Calculated properties

GaB<sub>5</sub>N<sub>3</sub>Sb<sub>3</sub> [#8] / r²SCAN / calculated density: 4.687 g/cm³ / mean nearest-neighbor separation: 1.756 Å / lattice constant a: 12.65 Å / lattice constant b: 2.695 Å / length of lattice vector c: 11.10 Å / conventional-cell β: 96.13 °
Co<sub>4</sub>RuAl<sub>3</sub> [#99] / MS1 (remark: doubtful: it includes the strain energy of another functional's geometry) / ΔH<sub>f</sub>: -0.35 eV atom⁻¹
Mo<sub>4</sub>Pd<sub>3</sub>Pt [#42] / MACE-MPA-0 (machine-learned potential) / G<sub>Hill</sub>: 92.68 GPa / E<sub>VRH</sub>: 245.8 GPa / polycrystalline Poisson's ratio ν (Hill average): 0.326 / v<sub>L</sub> (polycrystal): 5.414 km/s / speed of sound (shear waves, polycrystal): 2.751 km/s / θ<sub>D</sub> from elastic constants: 370.4 K
FeCo [#62], fixed TiCo cell / r²SCAN / net spin moment: 2.42 μ_B/atom [measured: unstrained FeCo (ordered CsCl type, Pm-3m): saturation moment per atom = 2.5 μB (298 K, atomically ordered, approximate value)]